Calculated properties

* palladium(II) selenide (PdSe) (space group #84), (110) surface plane: DFT-r2SCAN surface energy 0.73 J/m2
* Cd1 Hg1 Te2(01-18) surface (space group #160): DFT-r2SCAN surface energy 0.21 J/m2
* Cd1 Cu2 Se1 Sn1 Te3(001) surface (space group #8): DFT-r2SCAN surface energy 0.27 J/m2
* B1 Co5 Si2(001) surface (space group #140): DFT-r2SCAN surface energy 2.00 J/m2
* O10 Sn1 Ti4(-111) surface (space group #2): DFT-r2SCAN surface energy 0.72 J/m2
* Be1 Mg1 P4 Sn2(103) surface (space group #82): r²SCAN+rVV10 (remark: may be polar) surface energy 1.04 J/m2
* As1 K1 Sn1(10-11) surface (space group #186): r²SCAN+rVV10 (remark: may be polar) surface energy 0.63 J/m2
* Cu1 In1 S1 Se1(20-1) surface (space group #9): DFT-r2SCAN surface energy 0.47 J/m2
* In3 Ni2 Sc3(10-11) surface (space group #189), NM calculation: DFT-r2SCAN surface energy 1.36 J/m2
* B6 Hf2 Ta1(10-13) surface (space group #191): DFT-r2SCAN surface energy 2.52 J/m2
* Ag3 K1 S2(331) surface (space group #227): r²SCAN+rVV10 (remark: perhaps lowered by a distortion) surface energy 0.53 J/m2
* K2AlF5 (space group P4/mmm), (100) surface: DFT-r2SCAN (remark: may be polar) surface energy 1.34 J/m2
* δ-tungsten mononitride(0001) surface (space group #187): DFT-r2SCAN surface energy 0.06 J/m2
* Bi12 O20 Ru1(503) surface (space group #197): DFT-r2SCAN (remark: perhaps lowered by a distortion) surface energy 0.56 J/m2
* Cd1 In4 P4 Se1(11-26) surface (space group #160): r²SCAN+rVV10 surface energy 0.88 J/m2
* Ba3 Cr1 O6(110) surface (space group #36), NM calculation: r²SCAN+U surface energy 0.25 J/m2